Simulation summary

At the r2SCAN+rVV10 level, KTl₁₅Bi₄ (P4/mmm) shows a shear modulus of 9 GPa and a Young's modulus of 26 GPa.
According to r2SCAN meta-GGA, ordered Sn₀.₇₅Ge₀.₂₅ (P4̄m2) has a shear modulus of 29 GPa and a Young's modulus of 73 GPa.